monoclinic ErPrCs$_{2}$Se$_{4}$ (P2/m)
functional: r2SCAN+rVV10
electron mass (along b): 0.40 m_e
electron mass (at 6° from the normal to the bc plane): 0.50 m_e
electron mass (at 6° from c): 0.63 m_e

monoclinic InCdF$_{5}$ (C2/c)
functional: r²SCAN
electron mass (at 3° from the normal to the bc plane): 0.44 m_e
electron mass (along b): 0.46 m_e
electron mass (at 3° from c): 0.47 m_e

Bi4CoAl7O18 (P2)
functional: r2SCAN+U
electron mass (at 15° from [101]): 1.0 m_e
electron mass (along b): 1.3 m_e
electron mass (at 12° from [10−1]): 2.1 m_e

monoclinic SrSnP$_{2}$O$_{8}$ (C2/c)
functional: r²SCAN
electron mass (along b): 0.52 m_e
electron mass (at 12° from the normal to the ab plane): 0.77 m_e
electron mass (at 12° from a): 0.83 m_e

monoclinic ordered SrTe$_{0.25}$Se$_{0.75}$ (P2/c)
functional: r2SCAN+rVV10
electron mass (at 3° from [101]): 0.38 m_e
electron mass (along b): 0.39 m_e
electron mass (at 3° from [10−1]): 0.40 m_e

triclinic BiSrBaSbO$_{6}$ (P-1)
functional: r²SCAN
electron mass (at 13° from [110]): 0.38 m_e
electron mass (across that direction): 0.44 m_e

Sr2CdO2Cl2 (C2/m)
functional: r²SCAN
electron mass (at 16° from the normal to the ab plane): 0.48 m_e
electron mass (across that direction): 0.46 m_e

orthorhombic NiGdRbO$_{3}$ (Cmcm)
functional: r2SCAN+U
electron mass (along a): 3.0 m_e
electron mass (along c): 20 m_e
electron mass (along b): 23 m_e

Cs2OsS4 (P21/m)
functional: r2SCAN+rVV10
electron mass (along b): 3.5 m_e
electron mass (at 3° from a): 5.7 m_e
electron mass (at 3° from the normal to the ab plane): 11 m_e

NpIBr3 (Pmma)
functional: r2SCAN+rVV10
electron mass (along b): 5.7 m_e

orthorhombic GaSc$_{3}$O$_{6}$ (Cmc2$_{1}$)
functional: r²SCAN
electron mass (along c): 2.5 m_e
electron mass (along a): 4.7 m_e
electron mass (along b): 7.5 m_e

ScCmCl6 (C2)
functional: r2SCAN+rVV10
electron mass (along b): 14 m_e
electron mass (along [101]): 16 m_e
electron mass (at 5° from [10−1]): 24 m_e